[MACE-MPA-0 (machine-learned potential)] SnAgNb4C2 (P-6m2), neutral Sn self-interstitial, vs. pure elements, 32 atoms/cell: energy of formation = 0.49 eV
[DFT (r2SCAN)] SnTi2 (P63/mmc), Mg-on-Ti substitution (11-fold site), 1 in every 24 substituted: unit-cell parameter a = 4.730 angstrom, c-axis lattice parameter = 5.654 angstrom, average of the 11 shortest interatomic distances from the doping site = 2.953 angstrom, change in cell volume per atom = 0.631 %
[MS0] MoYO4 (I41/amd) (remark: doubtful: it includes the strain energy of another functional's geometry): enthalpy of formation = -2.76 eV/atom
[r2SCAN+D3(BJ)] Zr2N2AtI (C2/c): enthalpy of formation = -1.75 eV/atom
[EAM (force field)] Au8Pd (I4/mmm): average volume per atom = 16.7 Å^3/atom
[DFT (r2SCAN)] TlVF2(11-20) (R-3m), film 4.9 angstroms in thickness: calculated bandgap energy = 0.00 eV
[DFT (PBEsol)] Fe6Co3Ni3Pt2 (Amm2): density of states within about 0.4 eV of the Fermi energy = 1.077 states/eV per atom, spin polarization ratio near the Fermi energy = -57.35 %, maximum local spin moment = 2.771 μ_B, mixing energy relative to Fe3Co3Pt and Fe3Ni3Pt in the I4mm structure = 27.58 meV per atom
[r2SCAN+SOC] HgInAuAg5Mg4 (P2/m): calculated bandgap energy = 0.00 eV
[DFT (PBEsol)] Sn3Si13 (Cm), neutral Li interstitial, 32-atom cell, Si-rich (remark: doubtful: it relaxed to a cell whose proportions differ from the given one's by over 8%): energy of formation = -0.01 eV
[DFT (r2SCAN)] ZnPt5Sc2(100) (Pbam), film 5.6 angstroms in thickness: vacuum work function = 3.88 eV
[DFT (r2SCAN)] davemaoite (CaSiO3) (Pm-3m), Pd-on-Ca substitution, dopant: Pd, 25%: net spin magnetization integrated over the cell = 2 μ_B, maximum local spin moment = 1.333 μ_B
[r2SCAN+D3(BJ)-ATM] Cu8Rh(110) (I4/mmm), film 21.5 angstroms in thickness: calculated bandgap energy = 0.00 eV
[r2SCAN+D3(BJ)] Pd4Zr3Sb4 (I-42m), neutral missing Sb atom (site 1 of 2), cell size N_atoms = 33 (remark: doubtful: the moment doesn't fit the electron count, so bands are partly filled on this k-mesh): net spin magnetization integrated over the cell = 0.780 μ_B, maximum local spin moment = 0.147 μ_B
[DFT (r2SCAN)] Co2MgB2(100) (I4/mmm), film 3.4 angstroms in thickness: density of states within about 0.2 eV of the Fermi energy = 0.650 states/eV per atom
[DFT (PBEsol)] tetragonal VLaO4, Sc-on-vanadium substitution, 1 in every 6 substituted (remark: doubtful: the moment doesn't fit the electron count, so bands are partly filled on this k-mesh): net spin magnetization integrated over the cell = 1.333 μ_B, maximum local spin moment = 0.245 μ_B
[DFT (r2SCAN)] CuIrBa2S5O (Cm) (remark: doubtful): density of states within about 0.4 eV of the Fermi energy = 0.485 states/eV per atom